compound; system; functional; remark; final-state contribution to the O 1s core-level shift relative to the substrate peak [eV]
hydroxylated wurtzite ZnO(0001), with 5.6 bridging OH per nm²; "surface O atom (bonded to H and Zn, and to W of the adsorbate; 0.8 Å above the adsorbate-free surface's top heavy atom) beside the adsorbed product of the step O-H* + WF6 → O-WF5* + HF, coverage 0.92 per nm²"; r²SCAN ΔSCF on r²SCAN+rVV10 geometries; "its lab check passed, but had no case like this; the slab has an unscreened polarization field; the product may have lower forms; less sure, as electrons probably drifted into a level that the hole pulls down"; 1.23